* orthorhombic Sn4TlRu [Cmcm, #63]: r²SCAN+rVV10 volume 24.2 Å³ per atom
* orthorhombic Si2Te [Cmcm, #63]: r²SCANh net moment 0.00 μB per atom
* hexagonal GdCl2 [P63/mmc, #194]: r²SCAN+rVV10 energy of formation -2.43 eV per atom
* cubic NaSbF6 [Fm-3m, #225]: HSE06 calculated least direct gap 7.74 eV, calculated band gap with spin-orbit coupling 7.74 eV
* tetragonal Nb3Te [P4/nmm, #129]: rev-vdW-DF2 energy of formation -0.20 eV per atom
* rhombohedral Al3LaGe3 [R-3, #148]: r²SCAN, from the Fermi surface mean plasma frequency 0.49 eV
* C2/c clinoferrosilite (FeSiO3), (110) surface plane: r²SCAN+U adsorption energy of NH3 on a metal or metalloid ion -1.00 eV
* monoclinic BiAuSb [C2, #5]: HSE06 with spin-orbit coupling calculated band gap 0.00 eV